compound, case, functional, remark, result
the gas-phase abstraction TiF4 + SiH3 → TiF3 + SiH3F, -, PW6B95-D3(BJ)//ωB97X-D3(BJ), the same calculation in ωB97M-V missed its lab check on transition metals' reaction enthalpies, enthalpy of reaction at 298 K -84.7 kJ mol⁻¹
the gas-phase reaction Ru(cymene)(chd) → Ru(cymene) + chd, "chd: 1,3-cyclohexadiene, cymene: p-cymene", ωB97M(2)//PBE0-D3(BJ), not checked against measurements; far from the other functionals, reaction enthalpy at 298 K 409.6 kJ mol⁻¹
the gas-phase reaction Ir(acac)(CO)2 → Ir(acac)(CO) + CO, acac: acetylacetonate, rev-vdW-DF2//PBE0-D3(BJ), not checked against measurements, reaction enthalpy at 298 K 294.5 kJ mol⁻¹
metathesis reaction NbI5 + Si2H6 → NbHI4 + SiH3SiH2I in the gas phase, -, r2SCAN-D4//ωB97X-D3(BJ), not checked against measurements, enthalpy of reaction at 298 K 5.8 kJ mol⁻¹